Compound; Space group; System; Method; Surface energy per unit area [J/m²]
ordered InSe0.5S0.5; Pmn2_1, no. 31; (010) face; r2SCAN+rVV10; 0.60
Rh-Ti-In compound Rh2TiIn; I4/mmm, no. 139; (112) face; r2SCAN; 1.57